Simulation summary

Formula & Space group & Case & Functional & Remark & Result \\
\hline
ZrV2O7 & Pa-3 & Hf substituting for V, 1 in 8 & r2SCAN+D3(BJ)-ATM & - & net spin moment of the cell 1 μB; largest spin moment on one atom 0.098 μB \\
KFeSSe & P2 & neutral Fe vacancy defect (Vac$_\text{Fe}$) (site 2 of 2), 48 atoms per supercell & DFT-r2SCAN & - & net spin moment of the cell 4 μB; largest spin moment on one atom 3.381 μB \\
stannite Cu2HgSnSe4 & I-42m & Ta substituting for Sn, 1 in 4 & r2SCAN+rVV10 & doubtful & net spin moment of the cell 0.481 μB; largest spin moment on one atom 0.215 μB \\
akimotoite (MgSiO$_3$) & - & Rh atom occupying a Mg lattice site (Rh$_\text{Mg}$), 1/14 substitution & DFT-r2SCAN & - & net spin moment of the cell 1 μB \\
lanthanum cobalt platinum oxide (La$_2$CoPtO$_6$) & P2$_1$/c & In atom occupying a Co lattice site (In$_\text{Co}$), 1/4 substitution & DFT-r2SCAN & - & net spin moment of the cell 8 μB; largest spin moment on one atom 2.557 μB \\
BaMgS$_2$O$_8$ & R$\bar{3}$ & vanadium atom occupying a S lattice site, doped with 25% vanadium & rMS-RPBEl & - & net spin moment of the cell 1 μB; largest spin moment on one atom 0.298 μB \\
strontium yttrium tantalum oxide (Sr$_2$YTaO$_6$) & P2$_1$/c & Hf atom occupying a Ta lattice site (Hf$_\text{Ta}$), 1/4 substitution & DFT-PBEsol & - & net spin moment of the cell 1 μB; largest spin moment on one atom 0.120 μB \\
Ru-Co compound Ru$_2$Co & P$\bar{3}$m1 & Pd atom occupying a Ru lattice site (Pd$_\text{Ru}$), 1/18 substitution & r2SCAN+rVV10 & doubtful & net spin moment of the cell 20.68 μB \\
cesium chromium sulfide (CsCr$_5$S$_8$) & C2/m & Se atom occupying a S lattice site (Se$_\text{S}$) (site 1 of 4), 1/16 substitution & DFT (LDA) & not the ground state & net spin moment of the cell 30 μB; largest spin moment on one atom 3.272 μB \\
NbMo2Se6 & - & neutral Se vacancy (next to 3 Mo) in a sheet, 27-atom cell & DFT-HSE06 & doubtful & net spin moment of the cell 0.000 μB; largest spin moment on one atom 0.000 μB \\
potassium lithium bromide (K$_2$Li$_3$Br$_5$) & C2/m & neutral F in an interstitial position (F$_\text{i}$), 30 atoms per supercell & DFT-PBEsol & - & net spin moment of the cell 1 μB; largest spin moment on one atom 0.345 μB \\
BeCdGeO$_4$ & I$\bar{4}$ & Bi atom occupying a Ge lattice site (Bi$_\text{Ge}$), 1/5 substitution & DFT-PBEsol & - & net spin moment of the cell 0.925 μB; largest spin moment on one atom 0.148 μB \\
tantalum sulfide (TaS$_2$) & R$\bar{3}$m & Ru atom occupying a Ta lattice site (Ru$_\text{Ta}$), doped with 25% ruthenium & DFT-HSE06 & - & net spin moment of the cell 0.508 μB; largest spin moment on one atom 1.367 μB \\
KAgOsCl6 & P1 & - & HSEsol & - & net spin moment of the cell 6 μB; largest spin moment on one atom 1.349 μB \\
lithium magnesium bromide (Li$_2$MgBr$_4$) & Cmmm & Au atom occupying a Mg lattice site (Au$_\text{Mg}$), 1/8 substitution & MGGAC & - & net spin moment of the cell 1.01 μB; largest spin moment on one atom 0.461 μB \\
Rb$_2$NaAsF$_6$ & Fm$\bar{3}$m & neutral As vacancy defect (Vac$_\text{As}$), 40 atoms per supercell & DFT (LDA) & - & net spin moment of the cell 1 μB; largest spin moment on one atom 0.419 μB \\
hexagonal YGaO3 & P63cm & Cd substituting for Ga, 1 in 6 & DFT (LDA) & - & net spin moment of the cell 1 μB; largest spin moment on one atom 0.190 μB \\
potassium thallium iodide (KTlI$_2$) & R$\bar{3}$m & Cd atom occupying a Tl lattice site (Cd$_\text{Tl}$), 1/7 substitution & DFT-r2SCAN & - & net spin moment of the cell 1 μB; largest spin moment on one atom 0.541 μB \\
In7AlP7As & Pm & neutral In vacancy (site 4 of 7), 32-atom cell & DFT-r2SCAN & doubtful: the moment doesn't fit the electron count, so bands are partly filled on this k-mesh & net spin moment of the cell 1.554 μB; largest spin moment on one atom 0.350 μB \\
rhombohedral LaAlO3 & R-3c & V substituting for La, 1 in 8 & DFT-r2SCAN & - & net spin moment of the cell 2 μB; largest spin moment on one atom 1.867 μB \\
scheelite-type HfGeO$_4$ & - & La atom occupying a Hf lattice site (La$_\text{Hf}$), 1/4 substitution & DFT-r2SCAN & - & net spin moment of the cell 1 μB; largest spin moment on one atom 0.229 μB \\
silver aluminum tin selenide (AgAlSnSe$_4$) & I$\bar{4}$ & Cl atom occupying a Se lattice site (Cl$_\text{Se}$), 1/20 substitution & DFT-r2SCAN & - & net spin moment of the cell 1 μB; largest spin moment on one atom 0.210 μB \\
indium gallium telluride (InGaTe$_2$) & - & Pb atom occupying an In lattice site (Pb$_\text{In}$) in a sheet, 1/9 substitution & vdW-DF-cx & - & net spin moment of the cell 0.972 μB; largest spin moment on one atom 0.202 μB \\
GaAl4BN6 & P3 & C substituting for N (site 1 of 4), 1 in 18 & PBEsol+SOC & - & net spin moment of the cell 0.998 μB; largest spin moment on one atom 0.299 μB; largest orbital moment on one atom, in size 0.002 μB \\
Ruddlesden-Popper Sr$_2$TiO$_4$ & I4/mmm & Mn atom occupying a Ti lattice site (Mn$_\text{Ti}$), 1/5 substitution & r2SCAN+rVV10 & - & net spin moment of the cell 3 μB \\
Na2H4AlO4Cl & P4/nmm & N substituting for O, 1 in 16 & DFT-PBEsol & - & net spin moment of the cell 1 μB; largest spin moment on one atom 0.285 μB \\
tantalum vanadium oxide (TaVO$_5$) & Pmc2$_1$ & neutral Cu in an interstitial position (Cu$_\text{i}$), 28 atoms per supercell & DFT-PBEsol & doubtful: it relaxed to a cell whose proportions differ from the given one's by over 8% & net spin moment of the cell 1 μB; largest spin moment on one atom 0.284 μB \\
NaGaGeS$_4$ & I$\bar{4}$ & Al atom occupying a Ge lattice site (Al$_\text{Ge}$), 1/4 substitution & TASK & - & net spin moment of the cell 0.987 μB; largest spin moment on one atom 0.093 μB \\
lanthanum indium oxide (LaInO$_3$) & P6$_3$/mmc & Sr atom occupying a La lattice site (Sr$_\text{La}$), 1/6 substitution & DD-r2SCANH & - & net spin moment of the cell 1 μB; largest spin moment on one atom 0.112 μB \\
potassium vanadium chloride (KVCl$_6$) & F$\bar{4}$3m & W atom occupying a vanadium lattice site (W$_\text{V}$), 1/4 substitution & DFT-PBEsol & - & net spin moment of the cell 1 μB; largest spin moment on one atom 0.273 μB \\
Sr$_3$Ca$_3$As$_4$P$_2$ & P$\bar{6}$2m & Ge atom occupying a P lattice site (Ge$_\text{P}$), 1/6 substitution & DFT (LDA) & doubtful & net spin moment of the cell 0.003 μB; largest spin moment on one atom 0.000 μB \\
sodium lanthanum tantalum oxide (NaLa$_2$TaO$_6$) & R3 & neutral La vacancy defect (Vac$_\text{La}$) (site 1 of 2), 30 atoms per supercell & DFT (LDA) & - & net spin moment of the cell 2.999 μB \\